Q: What does RPBE//rev-vdW-DF2 give for the dissociation step *CHCHCHCCCO → *CHCHCHCC + *CO on the (10-11) facet of Ru (remark: not checked against measurements)?
A: The reaction energy (each species adsorbed separately) is -1.04 eV.

Task: estimate the optB88-vdW//r2SCAN+rVV10 result for the reaction MeSH → SMe* + H* (by S-H scission; MeSH = methanethiol) on amorphous Al2O3 with 7.2 OH per nm² (1.11 nm² cell) (remark: not checked against measurements; one patch of a glass that a learned potential made; the slab has a lower form).
Answer: reaction energy (from the separated reactants to the adsorbed products) -0.42 eV

Task: estimate the RPBE//r2SCAN+rVV10 result for the reaction MoOF4 → MoOF3* + F* on bare Cu(111) surface (cell footprint 0.88 nm²) (remark: not checked against measurements).
Answer: reaction energy (from the separated reactants to the adsorbed products, with the surface annealed) 1.26 eV

Task: estimate the rev-vdW-DF2 result for the reaction CH2CHC* → CHCHC* + H* on Si-terminated ZrSi2(021) (axes c < a < b) (remark: not checked against measurements).
Answer: reaction energy (each species adsorbed separately) -0.52 eV

Task: estimate the RPBE//rev-vdW-DF2 result for the reaction Ta((CH3)3CN)(N(CH3)2)* → Ta(N(CH3)2)* + (CH3)3CN* on N-terminated ε-TaN(10-11) (remark: this method puts whole depositions too far uphill).
Answer: reaction energy (each species adsorbed separately) -0.05 eV

Q: What does rev-vdW-DF2//r2SCAN+rVV10 give for the reaction Mo(C6H6)2 → C12H11Mo* + H* (by C-H scission) at a full inhibitor layer of aniline (bound by aniline → C6H6N* + ½ H2; 2.6 per nm²) on bare Mo(110) (1.54 nm² cell) (remark: not checked against measurements; a structure isn't fully relaxed; the inhibitors move aside, over an unknown barrier)?
A: The reaction energy (from the separated reactants to the adsorbed products) is 1.19 eV.

Q: What does ωB97M-V//r2SCAN+rVV10 give for the reaction SiMe3(NMe2) → SiMe3* + NMe2* (with further changes of bonds; SiMe3(NMe2) = (dimethylamino)trimethylsilane) on amorphous HfO2 with 6.7 OH/nm² (cell footprint 1.19 nm²) (remark: not checked against measurements; one patch of a glass that a learned potential made; other bonds change too)?
A: The reaction energy (from the separated reactants to the adsorbed products, with the surface annealed) is -1.46 eV.

Q: What does RPBE//rev-vdW-DF2 give for the elementary step SiF3* + * → SiF2* + F* on Ir(111) (remark: not checked against measurements)?
A: The reaction energy (each species adsorbed separately) is 1.20 eV.

Q: What does r2SCAN on r2SCAN+rVV10 geometries give for the reaction Si-CH3 + H2O → Si-OH + CH4 of one molecule with one Si-CH3 bond in hydrogenated amorphous SiC with 42 atomic percent hydrogen (simulated as Si40C44H60) (at one 1.89 Å bond picked for a low product, with the attacked Si bonded to 3 C and 1 Si, and the leaving C to 3 H and 1 Si at angles of 107°, 107° and 119° to the bond) (remark: the same calculation in r2SCAN+rVV10 missed its lab check on reaction energies; the glass is a bond-switching model)?
A: The reaction energy (from the free gas and the empty glass, with the by-product removed to the gas, negative if favourable) is -1.44 eV.

Task: estimate the optB88-vdW//rev-vdW-DF2 result for Al-terminated Al3Ti(110): AlH2(N(CH3)3)* -> AlH(N(CH3)3)* + H* (remark: this method puts whole depositions too far uphill).
Answer: reaction energy (each species adsorbed separately) 0.22 eV

Task: estimate the RPBE//rev-vdW-DF2 result for the elementary step CH2CHCHC* + * → CHCHCHC* + H* on Rh(111) (remark: not checked against measurements).
Answer: reaction energy (each species adsorbed separately) 0.15 eV

Q: What does r2SCAN+rVV10//rev-vdW-DF2 give for the dissociation of adsorbed SiClF3 into adsorbed SiF3 and adsorbed Cl on the Ru/Si-terminated (110) surface of CsCl-type RuSi (remark: not checked against measurements)?
A: The reaction energy (each species adsorbed separately) is -0.68 eV.

Q: What does r2SCAN+rVV10 give for the reaction [C4H3N]H* + MoCl5 → [C4H3N]MoCl4* + HCl at a full inhibitor layer of pyrrole (bound by pyrrole → C4H4N* + ½ H2; 4.7 per nm²) on bare W(110) surface (cell footprint 1.48 nm²) (remark: not checked against measurements; the separated products may be too high)?
A: The reaction energy (from the separated reactants to the separated products) is -0.82 eV.

Task: estimate the optB88-vdW//rev-vdW-DF2 result for the decomposition of chemisorbed or physisorbed CH2C to surface-bound CHC and H on Al/Co-terminated CoAl(110) (remark: not checked against measurements).
Answer: reaction energy (each species adsorbed separately) 0.00 eV

Task: estimate the r2SCAN+rVV10 result for the reaction GeH4(g) → GeH3* + H* (dissociative adsorption; GeH3 goes to the Ge atom and H to the Sn atom) at the two atoms of one dimer (bare Ge and bare Sn) on otherwise hydrogen-terminated Ge(001) 2x1 surface (cell cross-section 2.56 nm² parallel to the surface) (remark: not checked against measurements; other bonds change too; the product isn't quite the equation's).
Answer: reaction energy (from the separated reactants to the product) -0.07 eV

Q: What does r2SCAN+rVV10 give for the reaction GeH4(g) → GeH3* + H* (dissociative adsorption; GeH3 goes to the Ge atom and H to the Si atom) at neighbouring atoms of two dimers in one row (bare Si and bare Ge) on clean (001) surface of silicon with 2×1 periodicity (cell cross-section 2.36 nm² parallel to the surface) (remark: not checked against measurements; a state with two lone dangling bonds may have a lower, spin-polarized form)?
A: The reaction energy (from the separated reactants to the product) is -1.95 eV.